Calculated properties

1. BaZnAsF [P4/nmm, tetragonal], temperature: 480: r2SCAN meta-GGA κL,c(480 K) from DFT (r2SCAN) + phonon BTE 1.95 W m⁻¹ K⁻¹